Simulation summary

PBEsol+DMFT gives TiCo2Se3 (P2_1/m) a largest lasting moment of a d shell in the paramagnet of 1.155 μB and a largest instantaneous moment of a d shell of 1.714 μB.
PBEsol+DMFT gives Nb2MoWO10 (P-4m2) a largest lasting moment of a d shell in the paramagnet of 0.814 μB and a largest instantaneous moment of a d shell of 1.693 μB.
PBEsol+DMFT gives Ni3Sb2As2 (P2_1/c) a largest lasting moment of a d shell in the paramagnet of 0.047 μB, a largest instantaneous moment of a d shell of 1.001 μB and a mass enhancement of the quasiparticles of 1.151.
PBEsol+DMFT gives CuZn2P2O8 (P-1) a largest lasting moment of a d shell in the paramagnet of 0.869 μB and a largest instantaneous moment of a d shell of 0.941 μB.